aqueous [Au(SO4)2]³⁻ (linear, singlet, ligand bound by 2 sulfuryl O; ligand, in any protonation state: sulfate) was studied in B3LYP-D4/C-PCM with no outer waters, where its Au–O(sulphuryl) bond length equals 2.040 Å.